DFT results

Cd interstitial in a-Si3N4, charge state q = 0, lowest-energy site per supercell, averaged over supercells by DFT (r2SCAN) (remark: a learned potential made the glass; the guest binds to a flaw of the glass in some cells) → Bader partial charge of cadmium 0.91 e, total magnetization 0.0 μ_B
carbon diffusion in the Mo lattice by DFT (PBEsol) (remark: the same calculation in r2SCAN missed its lab check) → energy of C in the substitutional position above its ground-state configuration there 1.29 eV, interstitial C energy relative to the most stable C site there 0.00 eV
quartz (SiO2) (space group No. 154), interstitial K atom neighboring O-site C, M_tot = 2 μ_B at q = +1, M_tot = 1 μ_B at q = 0, metastable state at q = +1 by HISS + one-dimensional multiphonon theory with HSE06 coupling (remark: a lower electronic state was found; one vibration describes it poorly; from an extrapolated curve; near or past the s-wave limit, so it only shows fast capture; such values missed their lab check badly, and real capture can be far faster) → σp(T = 300 K) for direct multiphonon capture of a hole at a defect of charge 0 9.6e-15 cm²
wurtzite GaN (space group P63mc), P on N's site next to P on N's site, charge +2, Cs symmetry, local vibrational mode: the 2nd highest of 4, in a phonon gap by HSE06 at r²SCAN's lattice (remark: its lab check passed, but had no case like this) → vibrational frequency in the harmonic approximation 448 cm-1
amorphous mixed oxide of indium, gallium and zinc in the atomic proportions 3:1:1, O atom (bonded to 1 In, 1 Ga and 1 Zn; 3.06 Å from the defect) at an O vacancy (charge 0; the missing O was bonded to 2 In and 1 Ga; nearest metals In at 1.6 Å, Ga at 1.7 Å, In at 2.2 Å, In at 3.1 Å and Zn at 3.5 Å) by LAK on r²SCAN geometries (remark: such values missed their lab check; a learned potential made the glass) → ¹⁷O QCC (C_Q) 4.08 MHz
reaction CH3OH* → CH3* + OH* on Si/Ti-terminated C54-TiSi2(131) (axes a < b < c) by harmonic transition-state theory on r²SCAN+rVV10//rev-vdW-DF2 (remark: the same calculation in rev-vdW-DF2 missed its lab check on barriers) → log10 kf(200 °C) in s⁻¹ 1.7, log10 kf(300 °C) in s⁻¹ 3.9, log10 kf(400 °C) in s⁻¹ 5.5, log10(k_rev/s⁻¹) at 300 °C, per site at unit coverages -8.7, log10 of the reactive sticking coefficient at 300 °C -0.3
H-free a-SiO_xC_y with 9 at.% C (cell composition Si42C10O64), reaction Si-C + CH3OH → Si-OCH3 + H-C of one molecule with one Si-C bond, at one 1.97 Å bond picked for a low product, with the attacked Si bonded to 3 O and 1 C, and the leaving C to 4 Si at angles of 100°, 110° and 111° to the bond, at the transition state by r²SCAN+rVV10 (remark: the glass is a bond-switching model; other bonds change too; the highest of 3 saddles; the H passes by way of another atom; a higher saddle may lie on the way) → QTAIM charge of the attacked Si center 3.12 e, QTAIM charge of the leaving C atom -2.66 e, Bader charge on the O atom of the molecule -1.33 e, AIM charge on the hydrogen atom being transferred 0.66 e
Mo replacing Al near the interface of amorphous Al2O3 on a single MoS2 layer, d = 5.0 Å from interface 1 into a-Al2O3, local coordination 4 × O by r²SCAN+rVV10 (remark: one site in one model; includes a wider rearrangement of the stack; not converged with the cell's size; the same calculation in HSE06 missed its lab check) → spacing of the (q/q−1) and (q+1/q) charge transition levels, U_eff = ε(q/q−1) − ε(q+1/q), at q = +2 1.28 eV